Simulation summary

When the reaction [C5H7O2]* + Ru(PhEt)(Et-chd) → [C5H7O2]Ru(PhEt)* + Et-chd (Ru(PhEt)(Et-chd) = (1-ethyl-1,4-cyclohexadiene)(ethylbenzene)ruthenium) at a full inhibitor layer of acetylacetone (enol) (bound by Hacac + NH2* → C5H7O2* + NH3; 3.4 per nm²) on amorphous Si3N4 film surface with NH2 and NH site densities of 4.3 and 4.3 nm⁻², respectively (cell footprint 1.16 nm²) is calculated with r²SCAN+rVV10 (remark: not checked against measurements; its edge-sharing tetrahedra may be unusually reactive; one patch of a glass that a learned potential made; the slab has a lower form), the reaction energy (from the separated reactants to the separated products) is 2.16 eV.
We ran PBE0-D3(BJ) on the gas-phase reaction Zr(MeCp)(OMe)3 → Zr(MeCp)(OMe)2 + OMe (remark: not checked against measurements) and found that its bond dissociation enthalpy at 298 K is 422.3 kJ/mol and its reaction entropy at 298 K and 1 bar is 180 J/(mol K).
When P_Ir in Ir (iridium) [Fm-3m] is calculated with r²SCAN + defect scattering theory (remark: spin-orbit coupling would change it), the residual resistivity in the dilute limit is 4.87 μΩ cm per at.%.
We ran HSE on As on P's site in zinc-blende GaP [F-43m] (neutral) and found that its on-site force constant of As (in any direction) is 13.2 eV/Å².
We ran transition-state theory with Eckart tunneling on ωB97M-V//ωB97X-D3(BJ) on the gas-phase reaction Si(CH3)3(N(CH3)2) + cyclo[OSiH2OSiH2OSiH2] → Si(CH3)3(OSiH2OSiH2OSiH2N(CH3)2) (second reactant: a molecular model of a siloxane ring of three Si; surface modeled: silica) (remark: not checked against measurements) and found that its log10 of the rate constant in cm³ molecule⁻¹ s⁻¹ (100 °C, high-pressure limit) is -30.0, its log10 of the rate constant in cm³ molecule⁻¹ s⁻¹ (200 °C, high-pressure limit) is -27.2, its log10 of the rate constant in cm³ molecule⁻¹ s⁻¹ (300 °C, high-pressure limit) is -25.3 and its log10 of the rate constant in cm³ molecule⁻¹ s⁻¹ (400 °C, high-pressure limit) is -23.9.
When N_Al in wurtzite aluminum nitride [P6_3mc] (net magnetization 1 μB (q = +3), 0 μB (q = +2), metastable geometry for q = +2) is calculated with HSE (remark: such energies were too low in their lab check), the vertical emission energy if radiative (electron capture at charge +3) is 4.17 eV and the vertical photoionization energy (hole release from charge +3) is 1.43 eV.
When the etch step (*Si)(*SiH)2SiH + H2(g) → (*SiH)2SiH2 + *SiH (H2 breaking the Si-Si back bond) on Si(110), with one H on each top Si atom (1.25 nm² cell) is calculated with transition-state theory on HSE06-D3(BJ)//r²SCAN+rVV10 (remark: r2SCAN+rVV10 missed its lab check on barriers), the log10 of the rate of crossing the barrier in s⁻¹ (from the gas at 1 Torr, per free site, 25 °C) is -40.6, the log10 of the rate of crossing the barrier in s⁻¹ (from the gas at 1 Torr, per free site, 250 °C) is -21.2 and the log10 of the rate of crossing the barrier in s⁻¹ (from the gas at 1 Torr, per free site, 600 °C) is -10.9.
We ran PBE0-D3(BJ) on r²SCAN+rVV10 geometries on the reaction Si-Si + H2O → Si-OH + H-Si of one molecule with one Si-Si bond in Si44O66 model of amorphous SiOₓ with x = 1.5 (at one 2.42 Å bond picked for a low transition state and for a low product, with the attacked Si bonded to 2 O and 2 Si, and the leaving Si to 2 O and 2 Si at angles of 102°, 111° and 117° to the bond) (remark: not checked against measurements; the glass is a bond-switching model) and found that its energy of the molecule beside the bond before it reacts (relative to the free gas and the empty glass) is -0.25 eV.
When ion-pair production in the gas phase (e + MoCl5 → MoCl4⁺ + Cl⁻ + e) is calculated with CCSD(T)//ωB97X-D3(BJ) (remark: not checked against measurements; some of this molecule's thresholds have a large triples correction), the thermochemical threshold energy at 0 K is 7.12 eV.
When the gas-phase reaction MoCp(allyl)(CO)2 + H2 → MoCpH(CO)2 + propene is calculated with PBE0-D3(BJ) (remark: not checked against measurements; a ground state's spin is unsure), the reaction enthalpy at 298 K is 136.2 kJ/mol and the reaction entropy at 298 K and 1 bar is 80 J/(mol K).
When a vacant Ge site near the interface between a pseudomorphic Si0.5Ge0.5 layer and its Si(001) substrate (distance into Si0.5Ge0.5 from interface 1: 0.7 Å, first coordination shell of 1 Ge and 3 Si) is calculated with HSE (remark: one site in one model; a nearby site is lower; a lower state of another sort isn't counted; includes a wider rearrangement of the stack; this method missed its lab check), the effective correlation energy U (charge -1) is 0.11 eV.
When the gas-phase reaction GaH3 + H2O → GaH2(OH) + H2 is calculated with ωB97M(2)//PBE0-D3(BJ) (remark: not checked against measurements; the barrier from the reactants' complex may be much higher), the activation enthalpy at 298 K (one step, from separated reactants) is 46.0 kJ/mol.